Within HSE06+SOC, valence-band holes in Cu₂LiP₂Y (space group P3̄m1, trigonal) is found to have a thermoelectric power at 600 K and a carrier density of 1e+18 cm⁻³ of -20 μV/K, a thermoelectric power at 600 K and a carrier density of 1e+19 cm⁻³ of -20 μV/K, a thermoelectric power at 600 K and a carrier density of 1e+20 cm⁻³ of -10 μV/K and a thermoelectric power at 600 K and a carrier density of 1e+21 cm⁻³ of 49 μV/K. Ga₂MgS₂Se₂ (space group R3̄m, rhombohedral) (at T = 600 K) was studied in r2SCAN+rVV10, where its κ_L,a equals 8.5 W m⁻¹ K⁻¹, its κ_lat (b axis) equals 8.5 W m⁻¹ K⁻¹ and its LTC along the c-axis equals 1.2 W m⁻¹ K⁻¹. K₂MoO₈PSm (space group Ibca, orthorhombic) was studied in DFT (r2SCAN), where its phonon free energy at 50 K equals 71 meV atom⁻¹, its phonon free energy at 100 K equals 68 meV atom⁻¹, its phonon free energy at 200 K equals 54 meV atom⁻¹, its phonon free energy at 298 K equals 34 meV atom⁻¹, its phonon free energy at 600 K equals -65 meV atom⁻¹ and its phonon free energy at 1000 K equals -251 meV atom⁻¹. Ge₂Hg₃K₂S₈ (space group C2, monoclinic) (at T = 300 K) was studied in r2SCAN+rVV10, where its a-axis κ_ph within one 100 nm crystallite equals 0.73 W m⁻¹ K⁻¹, its single-grain lattice thermal conductivity κ_l (b axis, 100 nm grain) equals 0.48 W m⁻¹ K⁻¹ and its c-axis κ_ph within one 100 nm crystallite equals 0.71 W m⁻¹ K⁻¹. Within HSE06+SOC, holes in MgOs3B4 (space group Cmcm) is found to have a thermoelectric power at 600 K and a carrier density of 1e+18 cm⁻³ of -3 μV/K, a thermoelectric power at 600 K and a carrier density of 1e+19 cm⁻³ of -3 μV/K, a thermoelectric power at 600 K and a carrier density of 1e+20 cm⁻³ of -3 μV/K and a thermoelectric power at 600 K and a carrier density of 1e+21 cm⁻³ of -9 μV/K. MoTe2 (space group P-6m2) (at 600 K) was studied in r2SCAN+rVV10, where its 50% quantile of the κ_L-weighted phonon frequency distribution equals 51 cm⁻¹ and its 90% quantile of the κ_L-weighted phonon frequency distribution equals 91 cm⁻¹. Within hybrid DFT (HSE06), valence-band holes in Nd₄O₄Se₃ (space group Amm2, orthorhombic) is found to have a thermoelectric power at 900 K and a carrier density of 1e+18 cm⁻³ of 726 μV/K, a thermoelectric power at 900 K and a carrier density of 1e+19 cm⁻³ of 528 μV/K, a thermoelectric power at 900 K and a carrier density of 1e+20 cm⁻³ of 330 μV/K and a thermoelectric power at 900 K and a carrier density of 1e+21 cm⁻³ of 131 μV/K. Sr5SnS6 (space group C2/m) was studied in r2SCAN and r2SCAN+rVV10, where its frequency of the highest polar LO mode equals 288 cm⁻¹. Within HSE06+SOC, n-type carriers in double perovskite O₆Sr₂TaY is found to have a thermoelectric power at 600 K and a carrier density of 1e+18 cm⁻³ of -628 μV/K, a thermoelectric power at 600 K and a carrier density of 1e+19 cm⁻³ of -432 μV/K, a thermoelectric power at 600 K and a carrier density of 1e+20 cm⁻³ of -256 μV/K and a thermoelectric power at 600 K and a carrier density of 1e+21 cm⁻³ of -130 μV/K. Electrons in CaTe2F10 (space group C2/c) was studied in r2SCAN+SOC, where its thermoelectric power at 300 K and a carrier density of 1e+18 cm⁻³ equals -636 μV/K, its thermoelectric power at 300 K and a carrier density of 1e+19 cm⁻³ equals -438 μV/K, its thermoelectric power at 300 K and a carrier density of 1e+20 cm⁻³ equals -246 μV/K and its thermoelectric power at 300 K and a carrier density of 1e+21 cm⁻³ equals -81 μV/K. Holes in Zr3TiO8 (space group I-42m) was studied in r2SCAN+SOC, where its thermoelectric power at 600 K and a carrier density of 1e+18 cm⁻³ equals 813 μV/K, its thermoelectric power at 600 K and a carrier density of 1e+19 cm⁻³ equals 615 μV/K, its thermoelectric power at 600 K and a carrier density of 1e+20 cm⁻³ equals 418 μV/K and its thermoelectric power at 600 K and a carrier density of 1e+21 cm⁻³ equals 227 μV/K. AgCaF₅ (space group P1̄, triclinic) was studied in DFT (r2SCAN) (remark: has imaginary modes), where its most negative phonon frequency equals -38 cm⁻¹, its ω_max equals 629 cm⁻¹ and its frequency of the highest longitudinal optical (LO) mode at the Γ point equals 629 cm⁻¹. Within DFT (r2SCAN), CaCuO2 (space group Cmmm) (at 600 K) is found to have a cubic-to-harmonic force ratio in percent at classical thermal displacements of 25, a four-phonon percentage of the total scattering rate of heat-carrying phonons of 19 and a Wigner coherence term as a percentage of total κ_L of 22. MgO₃Pt (space group R3c, rhombohedral) was studied in DFT (r2SCAN), where its phonon free energy at 50 K equals 75 meV atom⁻¹, its phonon free energy at 100 K equals 75 meV atom⁻¹, its phonon free energy at 200 K equals 68 meV atom⁻¹, its phonon free energy at 298 K equals 56 meV atom⁻¹, its phonon free energy at 600 K equals -17 meV atom⁻¹ and its phonon free energy at 1000 K equals -168 meV atom⁻¹. Within r2SCAN+SOC, valence-band holes in alpha-CaO₈P₂Zn₂ (remark: The holes are so heavy that they may hop rather than move in bands, which the calculation assumes) is found to have a thermoelectric power at 600 K and a carrier density of 1e+18 cm⁻³ of 761 μV/K, a thermoelectric power at 600 K and a carrier density of 1e+19 cm⁻³ of 563 μV/K, a thermoelectric power at 600 K and a carrier density of 1e+20 cm⁻³ of 364 μV/K and a thermoelectric power at 600 K and a carrier density of 1e+21 cm⁻³ of 163 μV/K. Within DFT (r2SCAN), Hf3Si2 (space group P4/mbm) is found to have an average linear CTE at 100 K of 4.3 ppm/°C, an average linear CTE at 200 K of 6.3 ppm/°C, an average linear CTE at 300 K of 7.0 ppm/°C, an average linear CTE at 400 K of 7.3 ppm/°C, an average linear CTE at 500 K of 7.5 ppm/°C and an average linear CTE at 700 K of 7.6 ppm/°C.